compound & space group & system & functional & remark & result \\
\hline
CdGa4Sb4Se & R3m, No. 160 & - & r²SCANh & - & calculated bandgap energy 0.83 eV \\
ScSbSe & P4/nmm, No. 129 & uniaxially strained by +4.5% along [001] & r²SCAN+SOC & - & cell volume per atom 25.2 Å³ per atom \\
LaZrCo2Si2 (lanthanum zirconium cobalt silicide) & P-3m1, No. 164 & biaxially strained by -3% in the (0001) plane & r2SCAN & without LO-TO splitting & highest phonon wavenumber at q = 0 (without LO–TO splitting) 358 cm-1 \\
intermetallic YNi3Zn2 & Cmmm, No. 65 & - & HSE06 & - & density of states within about 0.2 eV of the Fermi energy 0.503 states/eV per atom \\
Ti2SSeTe2 & P3m1 & -2.4% biaxial strain in the (0001) plane & HSE06 & - & calculated bandgap energy 0.00 eV \\
Ca2MgN2 (calcium magnesium nitride) & Cc, No. 9 & - & PBEsol & doubtful & static dielectric constant κ 17.4 \\
Sc2GaC & R3m & - & HSE06 & - & enthalpy of formation -0.64 eV/atom \\
intermetallic HfIr5Al4 & P4/mmm, No. 123 & - & SevenNet-0 (machine-learned potential) & - & polycrystalline shear modulus in the Voigt-Reuss-Hill approximation 28.98 GPa; VRH-averaged elastic modulus E 83.33 GPa; elastic stiffness coefficient c11 239.5 GPa; elastic stiffness coefficient c12 217.6 GPa; elastic stiffness coefficient c13 209.7 GPa; elastic stiffness coefficient c33 263.3 GPa \\
CdZn3SeTe3 & Amm2 & +1% biaxial strain in the (010) plane, other dimensions held & r2SCAN & - & mean nearest-neighbor separation 2.594 Å; shortest Cd–X distance (X in the first shell) 2.683 Å; longest center-to-vertex distance in the Cd coordination polyhedron 2.826 Å \\
Zr2Hf3Ir & R-3m & - & rev-vdW-DF2 & - & density of states within about 0.2 eV of the Fermi energy 1.011 states/eV per atom \\
L12 PtCo3 & - & - & EAM (force field) & - & cell volume per atom 11.9 Å³ per atom \\
ordered Zr0.5Hf0.5Ga3 & P4/mmm, No. 123 & - & r2SCAN & doubtful & density of states within about 0.2 eV of the Fermi energy 0.453 states/eV per atom \\
Li2BeSnS4 & I-4 & - & PBEsol & - & me* 0.43 m0 \\
VTi2SiC4 & P3m1, No. 156 & uniaxially strained by -0.5% along [11-20] & PBEsol & - & cell volume per atom 11.7 Å³ per atom \\
Mg3Hg3Zn2O8 (magnesium mercury zinc oxide) & P4mm, No. 99 & using the Mg3Cd3Zn2O8 cell parameters & LDA & - & density of states within about 0.4 eV of the Fermi energy 0.084 states/eV per atom \\
Ba3Be3AsP2H3 & R3, No. 146 & - & r²SCAN+D3(BJ)-ATM & - & static dielectric constant κ 13.9 \\
Cu2GaAlS4 (copper gallium aluminum sulfide) & I-42m, No. 121 & - & r2SCAN & - & cell length a 5.249 Å; unit-cell edge length c 10.70 Å; calculated density 3.964 g/cm^3; mean nearest-neighbor separation 2.282 Å \\
VPd & P4/mmm & - & optB86b-vdW & - & in-plane ρλ product 6.935 10⁻¹⁶ Ω m²; out-of-plane (c-axis) ρλ product 7.450 10⁻¹⁶ Ω m² \\
Na2LiOCl & P4/mmm & - & LDA & doubtful & harmonic mean of the directional hole effective masses 2.612 m0 \\
Cs2CaI4 (cesium calcium iodide) & I4/mmm, No. 139 & biaxially strained by -0.8% in the (001) plane & HSE06+BSE & - & electron–hole binding energy of the lowest direct excitonic state 0.777 eV; optical gap (lowest bright exciton) 4.179 eV; BSE refractive index at 589 nm 1.988 \\
ordered Cd0.4Zn0.6Te & I-4m2, No. 119 & - & PBEsol & - & harmonic mean of the directional hole effective masses 0.166 m0; polycrystalline shear modulus in the Voigt-Reuss-Hill approximation 19.12 GPa; VRH-averaged elastic modulus E 50.43 GPa; elastic stiffness coefficient c11 76.14 GPa; elastic stiffness coefficient c12 23.84 GPa \\
Ti6O (titanium oxide) & P-31m, No. 162 & biaxially strained by +1% in the (11-20) plane & PBEsol & without LO-TO splitting & highest phonon wavenumber at q = 0 (without LO–TO splitting) 514 cm-1 \\
LiZrSe2 & P-3m1 & +1.5% uniaxial strain along [0001], other dimensions held & HSEsol & - & calculated bandgap energy 0.00 eV \\
AlGa & P-6m2 & - & TPSS & - & density of states within about 0.2 eV of the Fermi energy 0.425 states/eV per atom \\
CsMgBiBr6 (cesium magnesium bismuth bromide) & P312, No. 149 & - & SOGGA & - & me* 0.93 m0 \\
NbMoSi (niobium molybdenum silicide) & P-62m, No. 189 & - & PET-OMAD-S (machine-learned potential) & - & polycrystalline shear modulus in the Voigt-Reuss-Hill approximation 106.4 GPa; VRH-averaged elastic modulus E 271.8 GPa; elastic stiffness coefficient c11 347.7 GPa; elastic stiffness coefficient c12 137.5 GPa; elastic stiffness coefficient c13 140.4 GPa; elastic stiffness coefficient c33 298.9 GPa \\
MgRh5 & R32 & - & r²SCAN+SOC & - & enthalpy of formation -0.12 eV/atom \\
KRhSe2 (potassium rhodium selenide) & R-3m, No. 166 & - & HSE06 & - & calculated minimum direct band gap 1.960 eV \\
intermetallic FeCu2Sn4 & I4/mmm, No. 139 & - & HSE03 & - & calculated bandgap energy 0.00 eV \\
LuAlWO6 & P312 & - & LAK & - & me* 1.24 m0 \\
In2AsN & P4/mmm, No. 123 & - & WC & - & density of states within about 0.2 eV of the Fermi energy 0.470 states/eV per atom; mean Fermi speed 5.346 10⁵ m/s \\
ordered AlAs0.8Sb0.2 & I-4, No. 82 & uniaxially strained by +1.6% along [001] & PET-MAD-S 1.6 (machine-learned potential) & - & cell volume per atom 24.3 Å³ per atom \\